(103) Rh2 Si2 Th1 surface (I4/mmm, no. 139)
functional: r²SCAN
specific surface energy: 1.6 J/m²

ThRhGe (Pnma), (210) surface
functional: r²SCAN
specific surface energy: 1.0 J/m²

CsLa2Th2Ni4 (Immm), (010) surface, no spin
functional: r2SCAN+rVV10
specific surface energy: 0.1 J/m²

(001) Cr1 Ir1 surface (Pmma, no. 51), spin-unpolarized
functional: PBE
specific surface energy: 2.5 J/m²

(100) Ca1 Ge3 Th1 surface (Pmma, no. 51)
functional: r²SCAN
specific surface energy: 0.9 J/m²

(100) Ni1 Se2 surface (P2/m, no. 10), spin-unpolarized
functional: r2SCAN+rVV10
specific surface energy: 0.6 J/m²

(111) Mo1 Ta1 W1 surface (Fmm2, no. 42)
functional: r2SCAN+rVV10
specific surface energy: 3.8 J/m²

(0001) O6 Sr1 Te1 Zr1 surface (P312, no. 149), another termination
functional: r2SCAN+rVV10
remark: may be polar
specific surface energy: 2.0 J/m²

(110) Au1 Ba1 Bi1 surface (F$\bar{4}$3m, no. 216)
functional: r²SCAN
specific surface energy: 0.3 J/m²

(0001) Cl6 Li2 Sn1 surface (P$\bar{3}$1m, no. 162)
functional: r2SCAN+rVV10
specific surface energy: 0.1 J/m²

(100) Ba2 C6 Th1 surface (P2$_{1}$/c, no. 14)
functional: r2SCAN+rVV10
specific surface energy: 0.5 J/m²

BaBe2O3 (R-3m), (0001) surface
functional: r2SCAN+rVV10
specific surface energy: 0.2 J/m²